| Crystal | Case | Method | Remark | Result |
|---|---|---|---|---|
| dried a-SiO2 slab with a free OH coverage of 1.4 nm⁻² and strained Si exposed at the surface | surface O atom (bonded to Si, and to Ta of the adsorbate; 0.9 Å below the adsorbate-free surface's top heavy atom) beside intact adsorbed TaCl5, coverage 0.69 per nm² | r2SCAN+rVV10 | one small patch, and a learned potential made the glass; the surface is metastable, as it has a lower form; at best metastable, as a reacted form is lower; a bond of the surface opens | bond length O-Si 1.60 Å; bond length O-Ta (to the adsorbate) 1.97 Å |
| O_Se in a penta-PdSe2 single layer without substrate | - | rev-vdW-DF2 | not checked against measurements | formation energy when neutral (from O2 gas and solid Se) -0.10 eV |
| the reaction CH2OH* → CHOH* + H* on Mo(111) | - | rev-vdW-DF2 | - | C-H distance in the transition state (breaking bond) 1.66 Å; magnitude of the transition state's imaginary frequency (rigid slab) 861 cm-1; net Bader charge on the adsorbate in the transition state -0.82 e; zero-point correction to the forward barrier -0.15 eV |
| vapor-phase conversion of MoF6 and TiCl4 into MoClF5 and TiCl3F by exchange of ligands | - | transition-state theory with Eckart tunneling on ωB97M-V//ωB97X-D3(BJ) (ωB97X-V for some structures) | not checked against measurements | log10 of the rate constant in cm³ molecule⁻¹ s⁻¹ (100 °C, high-pressure limit) -21.1; log10 of the rate constant in cm³ molecule⁻¹ s⁻¹ (200 °C, high-pressure limit) -19.7; log10 of the rate constant in cm³ molecule⁻¹ s⁻¹ (300 °C, high-pressure limit) -18.8; log10 of the rate constant in cm³ molecule⁻¹ s⁻¹ (400 °C, high-pressure limit) -18.2 |
| vacuum-separated HfO2 (110) slab containing 8 cation layers and constructed from the monoclinic structure (space group P21/c) | with 1 HF taken up on each face per 38 Å² cell | r2SCAN+rVV10 | not checked against measurements; sensitive to the arrangement of H; the k-mesh can miss a band edge | ionisation energy (mean of both faces) 7.69 eV; electron affinity (mean of both faces) 3.05 eV; theoretical band gap (counting any surface states) 4.64 eV |
| bare α-Al2O3 (0001) substrate | surface Al atom (bonded to 3 O, and to S of the adsorbate; 0.6 Å above the adsorbate-free surface's top heavy atom) beside reacted H2S (split into SH (on Al) and H (on O)), coverage 0.73 per nm² | HSE06 ΔSCF on r2SCAN+rVV10 geometries | its lab check passed, but had no case like this; other products may be lower | core-level Al 2p3/2 binding-energy shift (relative to the substrate's own line) -0.25 eV |
| 4H-silicon carbide | F incorporated on the C sublattice next to B incorporated on the C sublattice, 4H polytype, charge +1, spin 1/2, on the quasi-cubic site of C and the quasi-cubic site of C, about C1 symmetry, nucleus: Si with 2 C at 1.83 to 1.84 Å and 1 B at 1.87 Å, 3.42 Å from the atom with the most spin | HSE06 hybrid DFT | this charge is never the stable one; the isotropic part lacks core polarization | isotropic ²⁹Si hyperfine coupling a -34.6 MHz; axial ²⁹Si hyperfine coupling b (A∥ = a + 2b) -17.3 MHz |
| electron-induced heterolytic dissociation CH3CF2 → CF2⁻ + CH3⁺ in the gas phase | parent molecule: 1,1-difluoroethyl radical | B2GP-PLYP-D3(BJ)//ωB97X-D3(BJ) | not checked against measurements | thermochemical threshold energy at 0 K 12.13 eV |
| gaseous [WCl5]2 | - | ωB97M-V//PBE0-D3(BJ) | a ground state's spin is unsure | ground-state spin multiplicity 3 |
| amorphous Al2O3 film on amorphous InGaZn4O7 | added Si atom (bonded to 4 O at 1.58 to 1.67 Å; 3.4 Å into the amorphous InGaZn4O7 from the interface) at Si on Zn's site with added H (charge +1; 2.6 Å into the amorphous InGaZn4O7 from the interface) in a stack | HSE06 ΔSCF | atoms' shifts narrowly missed their lab check; one small model of the interface; includes a wider rearrangement of the stack | core-level Si 2p binding energy (from the valence band maximum of amorphous InGaZn4O7, calibrated to one measured line) 100.65 eV |
| dissociation of adsorbed SiN into adsorbed N and Si on Al-terminated Al3Ta(110) | - | optB88-vdW//rev-vdW-DF2 | not checked against measurements | reaction energy (each species adsorbed separately) 0.92 eV |
| otherwise H-passivated Si(001)-(2×1) surface | band of the symmetric Ge-H stretch of GeH3 bonded to Ge (one mode per cell) at the reacting site before the step GeH3* → GeH* + H2(g) (at the two atoms of one dimer (Ge-GeH3 and Ge-H)), 2.4 nm² cell | rev-vdW-DF2 | - | mean length of the stretching bonds 1.541 Å |